First-principles data

formula, space group, functional, result
orthorhombic HfPdAl2, #63, r²SCAN, reflectance (450 nm) 50 %; reflectance (550 nm) 56 %; reflectance (633 nm) 55 %; reflectance (650 nm) 56 %
orthorhombic Rb(NH3)2Cl, #72, r²SCAN, r2SCAN gap without the coupling 5.16 eV
orthorhombic FrMnAlF6, #74, r²SCAN+U, energy above hull 0.0 meV/atom; density 5.01 g/cm³; formation energy with spin-orbit coupling -3.448 eV/atom
tetragonal Fr2AuCl5, #107, r²SCAN with spin–orbit coupling, valence spin splitting 1 meV; conduction spin splitting 0.00 meV
alpha-SnS, Pnma, r²SCAN+rVV10 shifted to the HSE06 gap, computed onset above band gap 0.74 eV; onset of direct absorption at 10 per μm 2.07 eV; direct absorption at 589 nm 10 per μm; efficiency of an ideal solar cell 0.5 μm thick by direct absorption 11.2 %
monoclinic K2Ni2NpS4, #12, r²SCAN, energy above hull 22 meV/atom; cohesive energy 4.31 eV/atom; density 4.74 g/cm³; formation energy with spin-orbit coupling -1.286 eV/atom
hexagonal Y3Mg3Pt2Al, #189, r²SCAN, nearest neighbours (Mg–Al) 2.78 Å; nearest neighbours (Mg–Pt) 2.84 Å; nearest neighbours (Y–Pt) 3.03 Å
orthorhombic TaW3, #65, r²SCAN, volume 16 Å³ per atom